rhombohedral Ge$_2$Bi$_2$STe$_4$ (R3m), $\mathrm{V_{Te}}^{0}$ defect (next to 3 Ge), vs. pure elements, 36 atoms/cell / DFT (LDA) (remark: doubtful: it includes the strain energy of another functional's geometry) / formation energy 2.51 eV
triclinic ordered PtSe$_{1.4}$Te$_{0.6}$ (P1), $\mathrm{Br_{Te}}$ defect (site 3 of 3), 1 out of 6 / PET-OMat-S (machine-learned potential) (remark: doubtful: it includes the strain energy of another functional's geometry) / substitution energy 0.55 eV